{"formula": "non-crystalline W36Si24C40", "case": "amorphized by a melt-quench cycle", "xc": "PBEsol", "remark": "some light atoms bonded to each other; a learned potential made the glass", "shortest distance from Si to the nearest Si [Å]": 2.30, "shortest distance from Si to the nearest W [Å]": 2.39, "shortest distance from Si to the nearest C [Å]": 1.79, "shortest distance from W to the nearest W [Å]": 2.63, "shortest distance from W to the nearest C [Å]": 1.92, "shortest distance from C to the nearest C [Å]": 1.34}